compound & space group & case & theory & remark & principal ³⁵Cl hyperfine value (smallest in size) [MHz] & principal ³⁵Cl hyperfine value (middle in size) [MHz] & principal ³⁵Cl hyperfine value (largest in size) [MHz] \\
\hline
beta-gallium oxide & C2/m & chlorine-lithium pair (Cl$_{O}$–Li$_{Ga}$), charge +1, spin 1, on the Ga site with 4 O at a mean 1.84 Å and the O site with 3 Ga at a mean 1.91 Å, about Cs symmetry, nucleus: Cl with 1 Li at 2.24 Å and 2 Ga at 2.35 Å, part of the defect, 3.01 Å from the atom with the most spin & HSE06 & the isotropic part lacks core polarization; in a test radical the isotropic part was over 25% off the all-electron value & 0.62 & -0.92 & 5.23 \\